The O-C pair (O_i–C_Si) in α-quartz silica (charge -1, spin 1/2, about C1 symmetry, nucleus: Si with 5 O at 1.64 to 1.84 Å, 1.64 Å from the atom with the most spin) was studied in PBEsol on HSE06 geometries (remark: this charge is never the stable one), where its net spin on the atom (in its Voronoi cell) equals -0.015 electrons.

The C interstitial in β-silicon nitride (space group P63/m) (charge +1, spin 1/2, about C1 symmetry, nucleus: Si with 4 N at 1.70 to 1.74 Å, 2.42 Å from the atom with the most spin) was studied in r2SCAN on HSE06 geometries, where its net spin on the atom (in its Voronoi cell) equals 0.023 electrons.

The vacancy-Se pair (V_Si–Se_Si) in diamond cubic silicon (space group Fd-3m) (charge -1, spin 1/2, about Cs symmetry, nucleus: Si with 3 Si at 2.36 to 2.43 Å, with the most spin, mean of 2 alike) was studied in HSE (remark: sensitive to the k-mesh), where its net spin on the atom (in its Voronoi cell) equals 0.245 electrons, its net s spin on the atom (in its PAW sphere) equals 0.054 electrons and its net p spin on the atom (in its PAW sphere) equals 0.068 electrons.

Interstitial C next to interstitial N in 4H-SiC (space group P63mc) (4H polytype, charge 0, spin 1/2, about C1 symmetry, nucleus: Si with 4 C at 1.84 to 1.89 Å, 2.75 Å from the atom with the most spin) was studied in r2SCAN on HSE06 geometries (remark: this charge is never the stable one), where its net spin on the atom (in its Voronoi cell) equals 0.039 electrons.

Within HSE, the F-P pair (F_i–P_N) in wurtzite gallium nitride (charge 0, spin 1/2, about Cs symmetry, nucleus: F with 1 P at 2.07 Å, 3 Ga at 2.08 to 2.11 Å and 2 N at 2.36 Å, part of the defect, 2.07 Å from the atom with the most spin) (remark: this charge is never the stable one) is found to have a net spin on the atom (in its Voronoi cell) of 0.134 electrons, a net s spin on the atom (in its PAW sphere) of 0.006 electrons and a net p spin on the atom (in its PAW sphere) of 0.119 electrons.

Within HSE, the vacancy-Ti pair (V_O–Ti_Hf) in monoclinic hafnium oxide (charge 0, spin 1, on the O site with 3 Hf at a mean 2.08 Å, about C1 symmetry, nucleus: Hf with 6 O at 2.01 to 2.24 Å, 3.35 Å from the atom with the most spin) is found to have a net spin on the atom (in its Voronoi cell) of 0.174 electrons, a net s spin on the atom (in its PAW sphere) of 0.002 electrons, a net p spin on the atom (in its PAW sphere) of 0.005 electrons and a net d spin on the atom (in its PAW sphere) of 0.083 electrons.

Within HSE, P replacing Si in zircon-type hafnium silicate (charge -2, spin 1/2, about C1 symmetry, nucleus: Si with 4 O at 1.66 to 1.75 Å and 1 P at 2.44 Å, 2.44 Å from the atom with the most spin) (remark: this charge is never the stable one) is found to have a net spin on the atom (in its Voronoi cell) of 0.040 electrons, a net s spin on the atom (in its PAW sphere) of 0.005 electrons, a net p spin on the atom (in its PAW sphere) of 0.012 electrons and a net d spin on the atom (in its PAW sphere) of 0.006 electrons.

Within r2SCAN on HSE06 geometries, the O-Si pair (O_i–Si_In) in bixbyite indium oxide (charge +2, spin 1/2, on the In site with 6 O at a mean 2.19 Å, about C1 symmetry, nucleus: Si with 6 O at 1.73 to 1.92 Å, part of the defect, 1.87 Å from the atom with the most spin) is found to have a net spin on the atom (in its Voronoi cell) of -0.008 electrons.

The vacancy-B pair (V_Si–B_Ge) in zinc-blende Si0.5Ge0.5 (an ordered alloy, charge 0, spin 1/2, about Cs symmetry, nucleus: Ge with 3 Si at 2.39 to 2.40 Å, with the most spin) was studied in HSE, where its net spin on the atom (in its Voronoi cell) equals 0.452 electrons, its net s spin on the atom (in its PAW sphere) equals 0.046 electrons, its net p spin on the atom (in its PAW sphere) equals 0.204 electrons and its net d spin on the atom (in its PAW sphere) equals -0.001 electrons.

Within DD-PBE0 on HSE06 geometries, Fe replacing Hf in ordered Hf0.5Zr0.5O2 (space group Pc) (polar orthorhombic phase, Hf and Zr in alternate (001) planes, charge 0, spin 3, about C1 symmetry, nucleus: Zr with 7 O at 2.02 to 2.29 Å, 3.69 Å from the atom with the most spin) (remark: a lower, rearranged state exists) is found to have a net spin on the atom (in its Voronoi cell) of 0.008 electrons.

Within DD-PBE0 on HSE06 geometries, N on O's site next to interstitial Zn in wurtzite ZnO (space group P63mc) (charge +2, spin 1/2, about C1 symmetry, nucleus: Zn with 3 O at 1.85 to 2.20 Å, 1 N at 1.97 Å and 2 Zn at 2.48 to 2.67 Å, 1.97 Å from the atom with the most spin) is found to have a net spin on the atom (in its Voronoi cell) of 0.008 electrons.